Within HSE06, SrBa2PbTeSe3 (Pm, #6) is found to have a mean distance between the barium site and the 6 closest atoms of 3.328 Å.
BaTa2O6 (C2/m) was studied in r²SCAN, where its mean distance between the barium site and the 6 closest atoms equals 2.671 Å.